Q: What does r2SCAN give for the WGe₂(001) surface (#62) (film thickness 8.5 Å)?
A: The mean distance to the nearest neighbour is 2.576 Å, the distance between the film's outermost nuclei is 6.865 Å and the shortest distance between two atoms is 2.519 Å.